First-principles data

[RPBE//rev-vdW-DF2] HCOO adsorbed on ethylbenzene-precovered Mo(110) (1.7 PhEt/nm²), 1.75 nm² cell, PhEt: ethylbenzene (remark: the same calculation in rev-vdW-DF2 missed its lab check on clean surfaces; the search may have missed a lower arrangement of the layer; the clean surface's cell may differ in width): shift in adsorption energy vs. the clean surface (positive if weaker) = 0.11 eV
[r2SCAN+rVV10//rev-vdW-DF2] H2/Ru(0001) with 1.9 acac nm⁻² preadsorbed, 1.59 nm² cell, acac: acetylacetonate (remark: the same calculation in rev-vdW-DF2 missed its lab check on clean surfaces; an adsorbed state may be short-lived; it may split as it lands; the clean surface's cell may differ in width): shift in adsorption energy vs. the clean surface (positive if weaker) = 0.13 eV